Simulation summary

* cubic Sr2CuSbO6 (Fm-3m, #225), uniaxial [001] strain of +2%: r2SCAN N(E) within ~0.2 eV of E_F 0.264 states/eV per atom, largest on-site spin moment 0.000 μB
* NbNiGe2Si2 (C2), at 10 GPa: PBEsol N(E) within ~0.2 eV of E_F 0.655 states/eV per atom
* hexagonal RuRh3 (P63/mmc, #194): PBE N(E) within ~0.2 eV of E_F 1.477 states/eV per atom
* Ge4PbC3 (P3m1), on the lattice of Ge4SnC3: PBE N(E) within ~0.2 eV of E_F 0.213 states/eV per atom
* trigonal ZrTaNb2N4 (P3m1, #156): r2SCAN N(E) within ~0.2 eV of E_F 0.213 states/eV per atom
* monoclinic PdPt3Ge4 (Pm, #6), constrained to the Ni3PdGe4 lattice: r2SCAN N(E) within ~0.2 eV of E_F 0.226 states/eV per atom
* monoclinic PdNi3Si4 (Pm, #6), (001) biaxial strain, ε_∥ = +1.5%, ε_⊥ = 0: PBE N(E) within ~0.2 eV of E_F 0.268 states/eV per atom
* L12 NbRh3: r2SCAN N(E) within ~0.2 eV of E_F 0.517 states/eV per atom, ⟨v_F⟩ 5.658 10⁵ m/s